DFT results

crystal  case  method  bond distance of the new O-Sn bond in the product state [Å]  bond distance of the new H-Ge bond in the product state [Å]
bare Ge(001)-2×1 surface  reaction H2O(g) → OH* + H* (dissociative adsorption; OH goes to the Sn atom and H to the Ge atom) at neighbouring atoms of two dimers in one row (bare Ge and bare Sn), periodic surface cell, 2.56 nm²  r2SCAN+rVV10  2.00  1.53